Calculated properties

rVV10 gives MgSnGe2O6 (R3) an incompressibility of 64 GPa.
PET-OMat-S (machine-learned potential) gives MgZrCu (P4/nmm) an incompressibility of 66 GPa.
PET-OMAD-S (machine-learned potential) gives SnSb2O6 (C2/c) an incompressibility of 96 GPa.
PET-MAD-S 1.6 (machine-learned potential) predicts that MgPb2SnTe4 (P2/m) has an incompressibility of 41 GPa.
PBEsol0 predicts that SrCaSn (F-43m) has an incompressibility of 32 GPa.
GGA-PBEsol gives Ag2MgSiTe4 (I-42m) an incompressibility of 46 GPa.
GGA-PBEsol gives GaAl4As5 (R3m) an incompressibility of 72 GPa.
GGA-PBEsol predicts that BiMoN3 (Cmcm) has an incompressibility of 107 GPa.